Calculated properties

| formula | symmetry | system | theory | net spin on all the F atoms [electrons] | net spin on all the Hf atoms [electrons] | net spin on all the Nb atoms [electrons] | net spin on all the O atoms [electrons] |
|---|---|---|---|---|---|---|---|
| monoclinic hafnium oxide | P21/c, No. 14 | F interstitial complexed with Nb at the Hf position, charge state -1, total spin 1/2, approximate point group C1 | DD-PBE0 on HSE06 geometries | 0.01 | 0.02 | 0.80 | 0.17 |